First-principles data

HSE predicts that Sb substituting for Sn in Ni10Sn3 in P63/m (1 in 6) has an electronic density of states near the Fermi level (within about 0.4 eV) of 0.600 states/eV per atom.

GGA-PBEsol predicts that Ti at the Hf position in Al₂CaCu₄Hf in No. 187 (1 out of 4) has an electronic density of states near the Fermi level (within about 0.4 eV) of 0.456 states/eV per atom.

GGA-PBEsol predicts that CaGaRh₂Si in No. 107 has an electronic density of states near the Fermi level (within about 0.4 eV) of 0.399 states/eV per atom.

HSE predicts that In at the Ge position in AuGeLa in No. 187 (1 out of 12) has an electronic density of states near the Fermi level (within about 0.4 eV) of 0.447 states/eV per atom.

DFT-LDA predicts that a neutral Y monovacancy (4-fold site) in Y₃Zn in No. 123 (supercell of 32 atoms) has an electronic density of states near the Fermi level (within about 0.4 eV) of 1.331 states/eV per atom.

BLYP predicts that Li at the Cu position in CuTeY₂ in No. 11 (1 out of 8) has an electronic density of states near the Fermi level (within about 0.4 eV) of 0.769 states/eV per atom.

HSE gives a neutral Zr monovacancy (next to 3 C and 3 N) in C₃N₄Zr₈ in No. 12 (supercell of 30 atoms) an electronic density of states near the Fermi level (within about 0.4 eV) of 0.229 states/eV per atom.

GGA-PBEsol gives RuIn2 in P4/mmm an electronic density of states near the Fermi level (within about 0.4 eV) of 0.475 states/eV per atom.

DFT-LDA predicts that HfS₂Se₂Ti in No. 10 (remark: doubtful: the average over energy may be far from the value at the Fermi level itself, and can even change the other way) has an electronic density of states near the Fermi level (within about 0.4 eV) of 0.235 states/eV per atom.

SCAN predicts that a neutral Au-on-Ag antisite in Au3Ag in Pmm2 (32-atom cell) has an electronic density of states near the Fermi level (within about 0.4 eV) of 0.266 states/eV per atom.

r²SCAN predicts that a neutral N vacancy in NaBa3N in P63/mmc (30-atom cell) has an electronic density of states near the Fermi level (within about 0.4 eV) of 0.844 states/eV per atom.

r²SCAN predicts that a neutral Co vacancy (site 3 of 4) in Ta3WCo8 in P3m1 (36-atom cell) has an electronic density of states near the Fermi level (within about 0.4 eV) of 1.145 states/eV per atom, a DOS spin polarization near EF of -19.45 % and a largest single-site spin moment (m_max) of 1.688 Bohr magnetons.

GGA-PBEsol gives Ga substituting for Ge (site 3 of 3) in Co7NiSiGe3 in Pm (1 in 6) an electronic density of states near the Fermi level (within about 0.4 eV) of 1.035 states/eV per atom, a DOS spin polarization near EF of -15.89 %, a net spin magnetisation per cell of 5.471 Bohr magnetons and a largest single-site spin moment (m_max) of 0.571 Bohr magnetons.

mBEEF predicts that BCHf in No. 187 has an electronic density of states near the Fermi level (within about 0.4 eV) of 0.316 states/eV per atom.

GGA-PBEsol gives Rb substituting for K in K2NaZnF6 in I4/m (1 in 6) an electronic density of states near the Fermi level (within about 0.4 eV) of 0.604 states/eV per atom.

r²SCAN gives a neutral Ce monovacancy (20-fold site) in B₄CeNi in No. 139 (supercell of 24 atoms) an electronic density of states near the Fermi level (within about 0.4 eV) of 0.732 states/eV per atom.

MS1 predicts that neutral B on the P site (site 1 of 6) in AlAs₂B₇P₆ in No. 156 (supercell of 48 atoms) has an electronic density of states near the Fermi level (within about 0.4 eV) of 0.071 states/eV per atom.

HSE gives Ca substituting for La (8-fold site) in La5CuBi3 in P63/mcm (1 in 20) (remark: doubtful: the cells may differ in a second way, such as a distortion that only some of them made, so their differences needn't come from the stated change) an electronic density of states near the Fermi level (within about 0.4 eV) of 0.798 states/eV per atom.

r²SCAN+rVV10 predicts that Pt2S3 in R-3m has an electronic density of states near the Fermi level (within about 0.4 eV) of 0.241 states/eV per atom.

r²SCAN predicts that a neutral Pd monovacancy (site 1 of 4) in Cr₂Pd₉Sb in No. 123 (supercell of 24 atoms) has an electronic density of states near the Fermi level (within about 0.4 eV) of 0.907 states/eV per atom, a DOS spin polarization near EF of 44.27 %, a net spin magnetisation per cell of 13.56 Bohr magnetons and a largest single-site spin moment (m_max) of 3.522 Bohr magnetons.

HSE gives Cu at the Ag position in AgTi₂ in No. 139 (1 out of 9) an electronic density of states near the Fermi level (within about 0.4 eV) of 0.422 states/eV per atom.

HISS gives a neutral Ta monovacancy (site 2 of 2) in C₄Ta₃Zr in No. 47 (supercell of 32 atoms) an electronic density of states near the Fermi level (within about 0.4 eV) of 0.178 states/eV per atom.

r²SCAN predicts that a neutral Al-on-Ti antisite in HfTiAl2 in P4/mmm (32-atom cell) has an electronic density of states near the Fermi level (within about 0.4 eV) of 0.676 states/eV per atom.

SCAN+rVV10 gives a neutral La monovacancy (next to 3 Rh) in CoLa₈Rh₃ in No. 166 (supercell of 24 atoms) an electronic density of states near the Fermi level (within about 0.4 eV) of 0.864 states/eV per atom.